Computed values

Calculations on HfTi3CrN4 in Cm with PBEsol+DMFT yield a maximum dynamically screened moment of a d shell in the paramagnetic state of 1.022 Bohr magnetons, a largest instantaneous d-electron local moment of 2.200 Bohr magnetons and a QP mass enhancement of 1.799.
With PBEsol+DMFT, we obtain for the (0001) surface of Ta-Mo compound Ta5Mo2 in R-3m, #166 (6.5 Å slab) a maximum dynamically screened moment of a d shell in the paramagnetic state of 0.048 Bohr magnetons, a largest instantaneous d-electron local moment of 1.750 Bohr magnetons and a QP mass enhancement of 1.016.